Calculations on an O atom (in CO; bonded to C, and to Mo of the surface) of reacted COS (split into CO (on Mo) and S (on Mo)) on bare Mo(110) (coverage 0.89 per nm²) with r2SCAN ΔSCF on r2SCAN+rVV10 geometries (remark: not checked against measurements; other products may be lower) yield a core-level O 1s binding-energy shift (relative to O bonded to C in gaseous COS, after adding the adsorbate-free surface's work function) of -4.85 eV, an initial-state part of the O 1s shift (relative to O bonded to C in gaseous COS, after adding the adsorbate-free surface's work function) of -0.69 eV and a final-state (screening) part of the O 1s shift (relative to O bonded to C in gaseous COS, after adding the adsorbate-free surface's work function) of -4.16 eV.
With r2SCAN ΔSCF, we obtain for a pair made of an In monovacancy and substitutional Ga on the In site in bixbyite In2O3 (charge -3, on the In site with 6 O at 2.18 Å and the In site with 6 O at 2.13 to 2.23 Å, atom: O with 1 Ga at 1.87 Å and 2 In at 2.12 to 2.15 Å, 1.9 Å from the defect) (remark: such values missed their lab check) a core-level O 1s binding-energy shift (relative to the perfect crystal) of -1.68 eV, an initial-state part of the O 1s shift (relative to the perfect crystal) of -1.84 eV and a final-state (screening) part of the O 1s shift (relative to the perfect crystal) of 0.16 eV.
Calculations on an O atom (neighbours Ga at 1.88 Å (which has 5 O), In at 2.15 Å (5 O), In at 2.16 Å (5 O), In at 2.33 Å (7 O)) in indium gallium oxide (amorphous, 1 In per 1 Ga) (undefected host, quenched structure no. 1) with r2SCAN ΔSCF (remark: not checked against measurements; a learned potential made the glass) yield a core-level O 1s binding-energy shift (relative to its element's mean in the defect-free film) of -0.11 eV.
Calculations on an O atom (bonded to 1 Si at 1.69 Å, 1 Zr at 2.20 Å and 1 Hf at 2.48 Å; 2.0 Å from the defect's centre; 0.1 Å into the amorphous SiO2 from the interface) at an O vacancy (charge +2; 1.8 Å into the orthorhombic Hf0.5Zr0.5O2 from the interface) in a stack of o-phase Hf0.5Zr0.5O2(100) on an amorphous SiO2 layer with PBEsol ΔSCF on HSE06 geometries (remark: atoms' shifts narrowly missed their lab check; one small model of the interface; the alloy is an ordered stand-in; includes this model's interface dipole) yield a core-level O 1s binding-energy shift (relative to the mean line inside the orthorhombic Hf0.5Zr0.5O2 without the defect) of 0.89 eV, an initial-state part of the O 1s shift (relative to the mean line inside the orthorhombic Hf0.5Zr0.5O2 without the defect) of 0.48 eV and a final-state (screening) part of the O 1s shift (relative to the mean line inside the orthorhombic Hf0.5Zr0.5O2 without the defect) of 0.41 eV.
With HSE06 ΔSCF, we obtain for an O atom (bonded to 2 Si at 1.63 Å with an angle of 128°; 3.2 Å from the defect's centre; 2.1 Å into the amorphous SiO2 from the interface) at an O dangling bond (backed by one Si) with Cl in place of the O (charge 0; 4.0 Å into the amorphous SiO2 from the interface) in a stack of SiO2 layer on the (001) surface of silicon (remark: atoms' shifts narrowly missed their lab check; one small model of the interface) a core-level O 1s binding-energy shift (relative to the mean line inside the amorphous SiO2 without the defect) of -0.56 eV.
Calculations on an O atom (of a hydroxyl; neighbours Zn at 2.04 Å (which has 4 O), In at 2.15 Å (6 O), In at 2.18 Å (6 O); H at 1.023 Å; 1.02 Å from the defect) at interstitial H (charge -1; as a hydroxyl; nearest metals In at 2.4 Å, Zn at 2.6 Å, In at 2.8 Å, In at 2.8 Å and In at 3.1 Å) in amorphous In-Ga-Zn oxide (In:Ga:Zn = 4:1:1) with HSE06 ΔSCF on r2SCAN geometries (remark: a learned potential made the glass; metals trap two of the electrons, and in HSE06 such forms are almost never as stable as charge +1; includes a lasting rearrangement of the glass; without the cell's charged background, about 0.2 eV higher per unit of positive charge) yield a core-level O 1s binding-energy shift (relative to its element's mean in the defect-free film) of 0.57 eV.
With r2SCAN ΔSCF, we obtain for an O atom (neighbours Zn at 2.07 Å (which has 4 O), In at 2.09 Å (6 O), In at 2.11 Å (6 O), In at 2.20 Å (5 O); 2.5 Å from the defect) at interstitial H (charge -1; as H on metal; nearest metals Zn at 1.7 Å, In at 2.0 Å, In at 3.0 Å, Zn at 3.1 Å and In at 3.5 Å) in amorphous multicomponent oxide with In, Ga and Zn cations in a mole ratio of 5:1:3 (remark: not checked against measurements; a learned potential made the glass; usually not the lowest form at this charge; without the cell's charged background, about 0.2 eV higher per unit of positive charge) a core-level O 1s binding-energy shift (relative to its element's mean in the defect-free film) of -0.64 eV.
Calculations on an O atom (neighbours Ga at 1.79 Å (which has 4 O), In at 2.16 Å (5 O), In at 2.21 Å (5 O)) in amorphous multicomponent oxide with In, Ga and Zn cations in a mole ratio of 2:2:1 (undefected host, quenched structure no. 5) with HSE06 ΔSCF on r2SCAN geometries (remark: not checked against measurements; a learned potential made the glass) yield a core-level O 1s binding-energy shift (relative to its element's mean in the defect-free film) of 0.02 eV.
Calculations on an O atom (bonded to 1 Si at 1.65 Å and 2 Hf at 2.09 to 2.12 Å; 2.4 Å from the defect's centre; 0.2 Å into the monoclinic HfO2 from the interface) at an O vacancy (charge 0; 2.6 Å into the monoclinic HfO2 from the interface) in a stack of m-HfO2(001)/a-SiO2 heterostructure with r2SCAN ΔSCF on HSE06 geometries (remark: atoms' shifts narrowly missed their lab check; one small model of the interface) yield a core-level O 1s binding-energy shift (relative to the mean line inside the monoclinic HfO2 without the defect) of 0.52 eV.
Calculations on an O atom (bonded to 2 Si at 1.61 to 1.62 Å with an angle of 137°; 5.6 Å into the amorphous SiO2 from the interface at the C face (000-1) of 4H-SiC) in a stack of SiO2 on the polar faces of 4H-SiC (model 2) with HSE06 ΔSCF (remark: atoms' shifts narrowly missed their lab check; one small model of the interface) yield a core-level O 1s binding-energy shift (relative to the mean line inside the amorphous SiO2) of -0.05 eV.
Calculations on an O atom (in OH; bonded to H, and to Si of the surface; one of 2 alike) of reacted H2O2 (split into 2 × OH (on Si)) on H-terminated Si0.5Ge0.5(100)-(2×1) (one H per dimer atom) (adsorbate coverage of 0.82 per nm²) with r2SCAN ΔSCF on r2SCAN+rVV10 geometries (remark: not checked against measurements; one random arrangement of the alloy; other products may be lower) yield a core-level O 1s binding-energy shift (relative to O bonded to H and O in gaseous H2O2) of -4.20 eV, an initial-state part of the O 1s shift (relative to O bonded to H and O in gaseous H2O2) of -1.30 eV and a final-state (screening) part of the O 1s shift (relative to O bonded to H and O in gaseous H2O2) of -2.90 eV.
With LAK ΔSCF on r2SCAN geometries, we obtain for an O atom (neighbours Ga at 1.81 Å (which has 5 O), Zn at 1.92 Å (4 O), Zn at 1.93 Å (4 O); 3.36 Å from the defect) at an O vacancy (charge 0; the missing O was bonded to 2 In and 1 Ga; nearest metals Ga at 1.2 Å, In at 1.8 Å, In at 2.6 Å, Ga at 3.3 Å and Zn at 3.6 Å) in amorphous InGaZnO4 with a low mass density of 5.53 g cm⁻³ (remark: not checked against measurements; a learned potential made the glass) a core-level O 1s binding-energy shift (relative to its element's mean in the defect-free film) of -1.14 eV.
Calculations on an O atom (bonded to 1 Ti at 1.77 Å and 1 Zr at 1.99 Å with an angle of 143°; 3.9 Å from the defect's centre; 1.8 Å into the monoclinic ZrO2(010) from the electrode's outer plane) at Al on Zr's site (3.4 Å into the monoclinic ZrO2(010) from the electrode's outer plane) in a stack of TiN(001)/monoclinic ZrO2(010)/TiN(001) capacitor with excess oxygen (5.5 atoms/nm²) with r2SCAN ΔSCF (remark: atoms' shifts narrowly missed their lab check; one small model of the interface; includes a wider rearrangement of the stack; atoms move off their sites; the shift's zero is unsure by a few tenths of an eV) yield a core-level O 1s binding-energy shift (relative to the mean line 3 to 5.5 Å from the metal in the monoclinic ZrO2(010) without the defect) of -0.91 eV.
Calculations on an O atom (neighbours Ga at 1.84 Å (which has 4 O), Ga at 1.90 Å (5 O), Zn at 1.96 Å (5 O)) in amorphous multicomponent oxide with In, Ga and Zn cations in a mole ratio of 2:1:2 (undefected host, quenched structure no. 3) with HSE06 ΔSCF on r2SCAN geometries (remark: not checked against measurements; a learned potential made the glass) yield a core-level O 1s binding-energy shift (relative to its element's mean in the defect-free film) of -0.17 eV.
Calculations on a pair made of interstitial O and an interstitial H atom in alpha-quartz SiO2 [P3221, no. 154] (charge -1, atom: O with 1 H at 0.96 Å and 1 Si at 1.68 Å, part of the defect) with r2SCAN ΔSCF (remark: such values missed their lab check) yield a core-level O 1s binding-energy shift (relative to the perfect crystal) of -2.06 eV, an initial-state part of the O 1s shift (relative to the perfect crystal) of -2.09 eV and a final-state (screening) part of the O 1s shift (relative to the perfect crystal) of 0.03 eV.
With HSE06 ΔSCF on r2SCAN geometries, we obtain for the O atom (of those within 4 Å) whose 1s level changes most at an O vacancy (charge 0) in indium gallium oxide (amorphous, 2 In per 1 Ga) (remark: not checked against measurements; a learned potential made the glass; some sites may ionize in a larger cell; some sites include a lasting rearrangement of the glass) a core-level O 1s binding-energy shift (relative to its element's mean in the defect-free film, mean over 6 sites) of 0.05 eV, a core-level O 1s binding-energy shift (relative to its element's mean in the defect-free film, lowest of 6 sites) of -0.71 eV, a core-level O 1s binding-energy shift (relative to its element's mean in the defect-free film, highest of 6 sites) of 0.89 eV and a scatter (1σ) of the core-level O 1s binding-energy shift (over 6 sites) of 0.59 eV.